amorphous Al0.7B0.3O0.6N0.6/GaN
functional: r2SCAN
remark: a learned potential made the glass
density of the insulating layer: 2.62 g/cc
insulator ε∞: 3.17

amorphous P0.6Al0.4O2.1/4H-SiC
functional: r2SCAN
remark: a learned potential made the glass
density of the insulating layer: 2.14 g/cc
insulator ε∞: 2.07

amorphous Zr0.9Ta0.1O2.05/GaN
functional: r2SCAN
remark: a learned potential made the glass
density of the insulating layer: 5.50 g/cc
insulator ε∞: 4.39

amorphous Al0.5La0.5O0.91N0.39/GaN
functional: r2SCAN
remark: a learned potential made the glass
density of the insulating layer: 4.84 g/cc
insulator ε∞: 4.09